Calculated properties

Within DFT-PBE, hexagonal ZrReB₄ (#187) (remark: doubtful: it includes the strain energy of another functional's geometry) is found to have a formation energy of -0.35 eV per atom.

cubic Laves phase Al2La (Fd-3m) was studied in PET-OMAD-S (machine-learned potential), where its formation energy equals -0.45 eV per atom. As measured, it has a formation enthalpy of -36 kcal/mol (298 K).